DFT results

* InNi₂CoSb(112̄0) slab [P6̄m2, no. 187], 4.1 Å thick film: PBEsol+DMFT largest lasting moment of a d shell in the paramagnet 0.607 μB, largest instantaneous moment of a d shell 1.509 μB, mass enhancement of the quasiparticles 1.757